Crystal, Space group, Case, Functional, Remark, Result, measured
PtPdNi2, I4/mmm, -, DFT (PBE), -, "bare c-axis plasma frequency ωp,c 5.693 eV; product of resistivity and electron mean free path, averaged over directions 5.975 10⁻¹⁶ Ω m²; ρ0λ within the basal plane 5.645 10⁻¹⁶ Ω m²; ρλ along the c-axis 6.763 10⁻¹⁶ Ω m²", -
hexagonal NiTe, -, "biaxial ε∥ = +0.5%, (0001) plane", MACE-MPA-0 (machine-learned potential), without LO-TO splitting, highest-frequency Γ mode without LO–TO splitting 197 1/cm, -
Sc7GaN8, P2/m, -, DFT (PBE), -, formation energy per atom -1.65 eV atom⁻¹, -
Mg2SSe, P4/mmm, -1.5% uniaxial strain along [110], DFT (PBEsol), -, mean lateral strain ε_lat 0.331 %, -
GeRb₈S₈Sn, F4̄3m, +1.5% axial strain in the [001] direction, MACE-MPA-0 (machine-learned potential), -, "strain-induced change in total energy 0.388 meV per atom; σ (uniaxial, tension positive) 0.227 GPa", -
HfO₈Si₃, P4̄m2, pressurized to 12 GPa, PET-OMat-S (machine-learned potential), -, atomic volume 9.6 Å^3/atom, -
O₄SiZr, P2, -, DFT (PBE), -, effective mass of electrons 1.91 m0, -
hexagonal AlPdY, -, -, DFT (PBE), -, DOS near EF (about ±0.2 eV) 0.699 states/eV per atom, -
As₂Zn₃, Ia3̄, -, DFT (PBE), -, cell parameter a 11.93 Å; ρ_calc 5.417 g/cm3; mean NN distance 2.484 Å; shortest As–X distance (X in the first shell) 2.474 Å; maximum first-shell bond length around arsenic 2.576 Å, "As2Zn3 (phase not stated): density = 5.609 g/cm³ (300 K, X-ray)"
SrIn2P2, P63/mmc, +3% uniaxial strain along [0001], DFT (PBE), -, hole effective mass (harmonic mean over directions) 0.117 m0, -
Ba₂NbO₆Zr, P4/mmm, -, DFT (PBEsol), -, ρ_calc 6.506 g/cm3; mean NN distance 2.223 Å; cell parameter a 4.134 Å; lattice constant c 8.286 Å; mean Nb-site bond distance (CN = 6) 2.052 Å, -
AsGaP₂, -, nanosheet, HSE06@PBE, -, theoretical minimum direct band gap 1.123 eV, -